## hexagonal GeSb₂Te₄
r2SCAN with spin–orbit coupling results
remark: The undoped crystal's own electrons and holes change the coefficient by 10 μV/K or more up to 10¹⁸ per cm³ at 300 K, up to 10¹⁹ at 600 K and up to 10²⁰ at 900 K, and the second set's often at heavier doping and lower temperature too. Those values hang on the gap, and on giving electrons and holes the same relaxation time. r2SCAN usually makes a gap too narrow. HSE06 gives these bands a gap of 0.21 eV
thermopower S (undoped, T = 300 K): 20 uV/K
thermopower S (undoped, T = 600 K): 54 uV/K
thermopower S (undoped, T = 900 K): 45 uV/K

## Na₃Ga(HPO₄)(PO₄)(OH) (No. 12), holes in the valence band
r2SCAN with spin–orbit coupling results
remark: The holes are so heavy that they may hop rather than move in bands, which the calculation assumes
Seebeck coefficient at 600 K and a carrier concentration of 1e+18 cm⁻³: 767 uV/K
Seebeck coefficient at 600 K and a carrier concentration of 1e+19 cm⁻³: 569 uV/K
Seebeck coefficient at 600 K and a carrier concentration of 1e+20 cm⁻³: 370 uV/K
Seebeck coefficient at 600 K and a carrier concentration of 1e+21 cm⁻³: 167 uV/K

## Ca2GeO4 (Pnma)
DFT (r2SCAN) results
strongest IR peak position: 674 cm⁻¹
infrared intensity I_IR of the strongest IR-active phonon: 489 km/mol
summed IR intensity ΣI_IR: 3910 km/mol
frequency of the highest polar LO mode: 810 cm⁻¹

## antifluorite Na₂Te, holes in the valence band
r2SCAN with spin–orbit coupling results
Seebeck coefficient at 600 K and a carrier concentration of 1e+18 cm⁻³: 734 uV/K
Seebeck coefficient at 600 K and a carrier concentration of 1e+19 cm⁻³: 536 uV/K
Seebeck coefficient at 600 K and a carrier concentration of 1e+20 cm⁻³: 340 uV/K
Seebeck coefficient at 600 K and a carrier concentration of 1e+21 cm⁻³: 161 uV/K